Simulation summary

α-aluminum(III) oxide in #167, tellurium incorporated on the oxygen sublattice, spin state with total moment 0 μB for defect charge +6 and 1 μB for defect charge +5; HSE06 (remark: it has rearranged away from the named sites; the same atoms are lower as another defect; an unsure charge correction); mass-weighted displacement ΔQ between the charge states (+6/+5) 4.28 amu^½ Å; largest displacement of an atom between the charge states (+6/+5) 0.31 Å
diamond (carbon), beryllium-vacancy complex, energetically preferred configuration in each charge state; DD-r2SCAN; transition level above valence band (-1/-2) 2.73 eV; pressure coefficient of the transition level's height above the valence band (-1/-2) 6 meV/GPa; pressure coefficient of the transition level's depth below the conduction band (-1/-2) -1 meV/GPa
near-interface H_i at the GaN(1-100)/SiO<sub>2</sub> interface, site in a-SiO<sub>2</sub> at 2.1 Å from interface no. 1, bound to 1 O in the +1 state and to 1 Ga in the -1 state; HSE06 (remark: one site in one model; the H stays a proton, with its electrons on the stack's own atoms; its depth differs with its charge; this method missed its lab check); effective correlation energy U (charge 0) -0.17 eV
amorphous In-Zn oxide (In:Zn = 2:1), O atom (bonded to 2 In and 1 Zn; 3.21 Å from the defect) at an O vacancy (charge +2; the missing O was bonded to 2 In and 1 Zn; nearest metals In at 2.4 Å, Zn at 2.6 Å, In at 2.8 Å, In at 3.0 Å and In at 3.1 Å); HSE06 on r2SCAN geometries (remark: such values missed their lab check; a learned potential made the glass); quadrupole coupling C_Q of ¹⁷O 4.55 MHz
surface dissociation step TiCl<sub>4</sub>* + * → TiCl<sub>3</sub>* + Cl* on Si/Ti-terminated Ti<sub>5</sub>Si<sub>3</sub>(0001); rev-vdW-DF2 (remark: this method puts whole depositions too far uphill; the program warned about an electronic state); reaction energy (each species adsorbed separately) -2.29 eV
bare Pt(111), C atom (in C9H15Pt; bonded to 3 H and Pt; 5.8 Å above the adsorbate-free surface's top heavy atom; one of 2 alike) of the adsorbed product of the step Pt(MeCp)Me3 → C9H15Pt* + H* (Pt(MeCp)Me3 dissociates at a C-H bond of the ring's methyl), coverage 0.94 per nm²; PBEsol ΔSCF on r2SCAN+rVV10 geometries (remark: its lab check passed, but had no case like this; the program warned about the relaxation's electronic state; the product may have lower forms; a charge-transfer final state, so the main line may lie higher); core-level C 1s binding energy (from the Fermi level, calibrated to one measured line) 283.92 eV
Si-N cleavage by F⁻(aq) + NH4⁺(aq) in Si(OH)3-NHSi(OH)3 (SiN cluster model), 3 further explicit waters, etchant at 1 mol/L, its parts already together, associative path; ωB97M-V/SMD//B3LYP-D4 (remark: this method missed its lab check; the change with temperature is unreliable; ωB97M-V's Si-N barriers are far below those from measured etch rates); Gibbs energy barrier at 80 °C (largest rise from the reactants or any minimum reached first) 47.8 kJ/mol; log10 of the Eyring rate per bond in s⁻¹ (80 °C, 1 mol/L of preassociated etchant) 5.8
MoBr<sub>2</sub>* → MoBr* + Br* on the Si-terminated Mo<sub>5</sub>Si<sub>3</sub>(110) surface; optB88-vdW//rev-vdW-DF2 (remark: the same calculation in rev-vdW-DF2 missed its lab check); activation barrier from the adsorbed reactant 1.36 eV
4H-carborundum, ruthenium interstitial, spin state with total moment 0 μB for defect charge 0 and 1 μB for defect charge -1; HISS + one-dimensional multiphonon theory with HSE06 coupling (remark: one charge is never the lowest (negative U); such values missed their lab check badly, and real capture can be far faster); direct multiphonon capture cross-section at 300 K (electron capture at charge 0) 9.9e-16 cm²
Ga-for-Ta substitution in amorphous Ta<sub>50</sub>C<sub>25</sub>N<sub>25</sub>, site-averaged; r²SCAN (remark: not checked against measurements; a learned potential made the glass; only 2 sites gave a value; sites were chosen for an easy hop of the host's atom); barrier to hop into a neighbouring Ta vacancy 0.34 eV
zirconium(IV) silicate in #141, vacancy on the zirconium sublattice neighboring phosphorus incorporated on the silicon sublattice, charge 0, spin 1/2, about C1 symmetry, nucleus: O with 1 Si at 1.70 Å and 1 Zr at 2.38 Å, with the most spin; DD-PBE0 on HSE06 geometries (remark: this charge is never the stable one); isotropic ¹⁷O hyperfine coupling a -40.9 MHz; axial ¹⁷O hyperfine coupling b (A∥ = a + 2b) -132 MHz; quadrupole coupling eQVzz/h of ¹⁷O -15.0 MHz; net spin on the atom (in its Voronoi cell) 0.897 electrons
cubic yttrium sesquioxide, interstitial oxygen neighboring germanium incorporated on the yttrium sublattice, charge 0, spin 1/2, on the Y site with 6 O at a mean 2.28 Å, about C1 symmetry, nucleus: Y with 7 O at 2.17 to 3.03 Å, 2.17 Å from the atom with the most spin; PBEsol on HSE06 geometries (remark: this charge is never the stable one); net spin on the atom (in its Voronoi cell) -0.009 electrons
ordered AlSb<sub>0.5</sub>As<sub>0.5</sub> in #115, molybdenum interstitial, ordered alloy; HSE06 (remark: a lower state may be missing; spin-orbit coupling matters here, and is left out; less sure for a partly filled d or f shell; this method missed its lab check); transition level above valence band (+1/0) 0.83 eV; transition level below conduction band (+1/0) 0.51 eV
dinickel silicide in #62, Cl bound to the Si vacancy, Cl in 9-fold Ni coordination; r²SCAN; Bader charge of Cl -0.59 e; Bader volume of Cl 13.7 Å³
amorphous mixed oxide of indium, gallium and zinc in the atomic proportions 3:2:1, O atom (bonded to 1 In and 2 Ga; 2.93 Å from the defect) at an O vacancy (charge 0; the missing O was bonded to 1 In and 2 Ga; nearest metals Ga at 1.5 Å, Ga at 1.7 Å, In at 2.7 Å, Ga at 3.3 Å and Zn at 3.6 Å); r²SCAN (remark: not checked against measurements; a learned potential made the glass; with the core hole its sign may differ); initial-state O 1s binding-energy shift (relative to its element's mean in the defect-free film) 0.04 eV; initial-state O 1s binding-energy shift (relative to the same atom without the defect) -0.22 eV
amorphous Ga-Zn oxide (Ga:Zn = 1:5), Zn atom (bonded to 4 O; 2.81 Å from the defect) at interstitial H (charge -1; as H on metal; nearest metals Zn at 1.5 Å, Zn at 2.0 Å, Zn at 2.7 Å, Zn at 2.8 Å and Zn at 3.0 Å); r²SCAN (remark: not checked against measurements; a learned potential made the glass; usually not the lowest form at this charge; without the cell's charged background, about 0.2 eV higher per unit of positive charge; with the core hole its sign may differ); initial-state Zn 1s binding-energy shift (relative to its element's mean in the defect-free film) 0.00 eV; initial-state Zn 1s binding-energy shift (relative to the same atom without the defect) 0.11 eV